DFT results

ordered Mg<sub>0.2</sub>Cd<sub>0.6</sub>Hg<sub>0.2</sub>Te (010) (Cm) (9.2 Å thick film) was studied in WC, where its E<sub>vac</sub> − E<sub>VBM</sub> equals 5.3 eV.
ordered Sn<sub>0.5</sub>Ge<sub>0.5</sub>Se (P2<sub>1</sub>/m) was studied in optB86b-vdW (remark: doubtful: it includes the strain energy of another functional's geometry), where its formation energy equals -0.4 eV atom⁻¹.
Within HLE16, FeLaBa<sub>2</sub>O<sub>6</sub> (Fm-3m) (remark: not the ground state; doubtful) is found to have a hole conductivity effective mass (directional harmonic mean) of 2.245 mₑ.
Within PBEsol+DMFT, a sheet of CaMnCl4 (P2/m) (1 layer) is found to have a largest screened d-shell local moment in the paramagnetic phase of 4.877 μB and a maximum short-time (τ = 0) d-shell moment of 4.889 μB.
A freestanding sheet of TeSe<sub>2</sub> (C2) (1L) was studied in r2SCAN+D3(BJ)+SOC, where its computed minimum vertical band gap equals 2.058 eV.
A neutral vacancy on the P sublattice (site 4 of 5) in ordered In<sub>0.75</sub>Al<sub>0.25</sub>P<sub>0.625</sub>Sb<sub>0.375</sub> (Pm) (32-atom cell, μ<sub>i</sub> = μ<sub>i</sub>(pure element)) was studied in HSE (remark: doubtful), where its formation energy E<sub>f</sub> equals 2.4 eV.
Within HSE, a substitutional Ca impurity at the Ag site in BiSnAg (F-43m) (sublattice concentration 1/8) is found to have an average DOS within approximately ±0.4 eV of the Fermi level of 0.276 states/eV per atom.
Within r2SCAN+D3(BJ)-ATM, a substitutional Pd impurity at the Ru site in Al<sub>5</sub>Ru (I4/mcm) (sublattice concentration 1/8) is found to have a substitution energy of -0.2 eV.
Within r²SCAN, the (100) surface of InAsO4 (I41/amd) (10.3 Å film) is found to have an electron affinity (EA) of 5.7 eV.
Within HISS, ordered In<sub>0.25</sub>Al<sub>0.75</sub>As<sub>0.75</sub>Sb<sub>0.25</sub> (010) (Cm) (10.4 Å thick film) is found to have an E<sub>vac</sub> − E<sub>VBM</sub> of 5.8 eV.
ordered Cs<sub>0.8</sub>K<sub>0.2</sub>H (11-20) (R-3m) (8.6 Å thick film) was studied in LDA, where its E<sub>surf</sub> equals 0.3 J m⁻².
Within PBEsol+SOC, rock-salt chromium nitride (001) (Fm-3m) (4.1 Å thick film) (remark: not the ground state; doubtful) is found to have a net spin moment of 0.6 μB/atom.
Within TM, Na substituting for Zr in Ti4Zr2C5 (C2/m) (1 in 6) (remark: doubtful: it includes the strain energy of another functional's geometry) is found to have a substitution energy of 4.2 eV.
ordered ZnSe<sub>0.25</sub>S<sub>0.5</sub>Te<sub>0.25</sub> (I-4) was studied in GGA-PBEsol, where its polycrystalline P-wave velocity equals 4.619 km s⁻¹, its polycrystalline shear wave velocity equals 2.443 km s⁻¹ and its Θ<sub>D</sub> (elastic) equals 290.6 K.
GaZn<sub>4</sub>Ba<sub>5</sub> (110) (P4/mmm) (11.3 Å thick film) was studied in HSE, where its electron work function equals 2.4 eV.
Within r²SCAN, Zn<sub>2</sub>Cd<sub>4</sub>Mg<sub>2</sub>PTe<sub>7</sub> (Cm) (well-separated dopants) is found to have a computed largest spacing between adjacent energy levels near the Fermi level of 1.534 eV and a computed E<sub>LUMO</sub> − E<sub>HOMO</sub> of 0.000 eV.